Simulation summary

crystal & method & remark & energy change on moving the defect from bulk WSi$_{2}$ to the boundary (negative if energetically favourable) [eV] \\
\hline
diffusion of the pair of substitutional S and a vacancy on Si sites along the (112)[1-10] symmetric tilt grain boundary in C11b WSi2 & RPBE & not checked against measurements & -2.12 \\